Computed values

* Hf3N6NbZr2 [P3m1]: r2SCAN elastic stiffness constant C33 568.1 GPa, elastic stiffness constant C44 128.5 GPa, Voigt-Reuss-Hill Poisson ratio ν_VRH 0.249, longitudinal wave speed c_L in a polycrystal 6.845 km s⁻¹, polycrystalline transverse sound velocity 3.956 km s⁻¹, elastic Debye temperature θ_D 577.8 K
* BaCaO6Ti2 [P4mm], keeping the CaPbTi2O6 lattice: PBEsol elastic stiffness constant C33 58.93 GPa, elastic stiffness constant C44 53.45 GPa, Voigt-Reuss-Hill Poisson ratio ν_VRH 0.282, longitudinal wave speed c_L in a polycrystal 5.662 km s⁻¹, polycrystalline transverse sound velocity 3.119 km s⁻¹, elastic Debye temperature θ_D 451.1 K
* Mo6SiSn [P4/mmm]: r2SCAN elastic stiffness constant C33 300.5 GPa, elastic stiffness constant C44 101.6 GPa, Voigt-Reuss-Hill Poisson ratio ν_VRH 0.370, longitudinal wave speed c_L in a polycrystal 5.820 km s⁻¹, polycrystalline transverse sound velocity 2.641 km s⁻¹, elastic Debye temperature θ_D 354.2 K
* GaAl4N2As3 [I-4m2]: HSE06 elastic stiffness constant C33 146.1 GPa, elastic stiffness constant C44 67.32 GPa, Voigt-Reuss-Hill Poisson ratio ν_VRH 0.271, calculated Vickers hardness (empirical relation) 8.841 GPa, longitudinal wave speed c_L in a polycrystal 6.681 km s⁻¹, polycrystalline transverse sound velocity 3.743 km s⁻¹
* Rh2Ga2Sn [P-3m1]: HSE06 elastic stiffness constant C33 265.3 GPa, elastic stiffness constant C44 30.27 GPa, Voigt-Reuss-Hill Poisson ratio ν_VRH 0.357, longitudinal wave speed c_L in a polycrystal 4.833 km s⁻¹, polycrystalline transverse sound velocity 2.282 km s⁻¹, elastic Debye temperature θ_D 298.4 K
* H2O6P2Zr [P-3m1], keeping the ZrP2O6F2 lattice: rev-vdW-DF2 elastic stiffness constant C33 6.19 GPa, elastic stiffness constant C44 7.52 GPa, Voigt-Reuss-Hill Poisson ratio ν_VRH 0.211
* Mo3Ti4 [R-3m]: r2SCAN elastic stiffness constant C33 189.5 GPa, elastic stiffness constant C44 48.75 GPa, Voigt-Reuss-Hill Poisson ratio ν_VRH 0.395, longitudinal wave speed c_L in a polycrystal 5.559 km s⁻¹, polycrystalline transverse sound velocity 2.319 km s⁻¹, elastic Debye temperature θ_D 309.6 K
* Br2GeLa2 [R-3m]: optB88-vdW elastic stiffness constant C33 29.17 GPa, elastic stiffness constant C44 11.20 GPa, Voigt-Reuss-Hill Poisson ratio ν_VRH 0.254